{"formula": "titanium at the symmetric [1-10] tilt boundary Σ3 (112) of fcc iridium", "case": "substitutional at Ir site, 5.52 solute atoms/nm²", "xc": "r²SCAN", "remark": "the solute's site lies off the boundary plane", "minimum Ti-Ir distance [angstrom]": 2.67, "min. Ti-Ti interatomic distance, d_min [angstrom]": 2.72, "Q_Bader of solute Ti [e]": 1.53, "increase in normal expansion over the pure, solute-free grain boundary [angstrom]": -0.01}